The etch step (*Ge)(*Si)(*SiH)SiH + HCl(g) → (*Ge)(*Si)SiHCl + *SiH2 (HCl breaking the Si-Si dimer bond; Ge in place of one of the site's Si neighbours) on dimer-reconstructed Si(100)-(2×1) surface with each dimer atom capped by one H (surface unit cell of 1.18 nm²) was studied in rev-vdW-DF2//r2SCAN+rVV10 (remark: not checked against measurements), where its adsorption energy of the reactant in the initial state, negative when bound equals -0.14 eV and its reaction energy with the separated reactants as the zero of energy equals -0.90 eV.

tetragonal ZrO$_2$ in P42/nmc with Si at 6.25% of the cation sites and uncompensated O vacancies at 3.12% of the O sites (unstressed, disorder represented by a single Zr$_{30}$Si$_2$O$_{62}$ quasirandom cell) was studied in r2SCAN+rVV10 (remark: not checked against measurements), where its Hill-averaged bulk modulus equals 184 GPa and its G$_H$ equals 53 GPa.

The reaction Mo(PhEt)2 → Mo(PhEt)* + PhEt* (Mo(PhEt)2 = bis(ethylbenzene)molybdenum) at a full inhibitor layer of butanethiol (bound by BuSH → C4H9S* + ½ H2; 5.6 per nm²), less one molecule per cell, on bare TiN(100) surface (cell footprint 1.78 nm², gas pressure set to 10 Pa) was studied in transition-state theory on optB88-vdW//r2SCAN+rVV10 (remark: not checked against measurements; from a constrained structure, not a true saddle; its electronic state is in doubt; the inhibitors move aside, over an unknown barrier; the reference layer relaxed to a lower form; with estimated vibrations), where its log10(k/s⁻¹) from the adsorbed state at 250 °C equals -66.3.

Within r2SCAN+rVV10 on r2SCAN geometries, the recoil ejection of Cl from the surface of initially bare monoclinic HfO2(-111), then modified (added HCl: 3.1 per nm²) (momentum imparted along the outward normal to the topmost atom, Cl, held to the surface by 1 Cl-Hf bond, 1.31 nm² surface cell at 0 K) (remark: not checked against measurements) is found to have an unrelaxed removal energy of neutral Cl (all atoms fixed) of 5.74 eV.